First-principles data

- Ba2Cu2Cd2Te5 in P1, P1-ordered, unlike-pair fraction 59%: HISS (remark: doubtful: it includes the strain energy of another functional's geometry) E − E(C2/m ordering) 25.08 meV per atom
- Rb2BaZn2S4 in P-1, P-1-ordered, unlike-pair fraction 50%: r2SCAN E − E(C2/m ordering) 22.24 meV per atom
- TaNbCN in P21/m: BLYP (remark: doubtful: it includes the strain energy of another functional's geometry) E − E(C2/m ordering) -2.065 meV per atom
- Sc2IrNi2Pt in P1: BEEF-vdW (remark: doubtful: it includes the strain energy of another functional's geometry) E − E(C2/m ordering) 18.34 meV per atom